Crystal & Space group & System & Functional & Average volume per atom [Å3/atom] \\
\hline
Cd$_{2}$Be$_{2}$S$_{3}$Se & Amm2, #38 & at a pressure of 2.5 GPa & optB86b-vdW & 19.4 \\